DFT results

Compound	Symmetry	System	Theory	Remark	Result
tantalum nitride (Ta$_2$N)	P$\bar{3}$1m	migration of the S interstitial, at rest S takes a site of N and pushes that atom out, at the highest saddle for diffusion within the (001) plane, S next to 6 Ta and 2 N, host Ta displaced off the lattice sites	r²SCAN	-	lower vibrational energy ħω of S perpendicular to the migration path (host atoms fixed) 23 meV; energy ħω of the higher of the two S modes transverse to the diffusion path (frozen lattice) 79 meV
RuO2	P42/mnm	S trapped at a vacancy of Ru, S next to 3 O	r²SCAN	run without spin, though r2SCAN would give the crystal moments	smallest ħω of the three localized S modes in a rigid host lattice 57 meV; S LVM energy (middle of 3 modes, fixed host) 61 meV; highest of the three localised-mode energies of sulfur (frozen host) 66 meV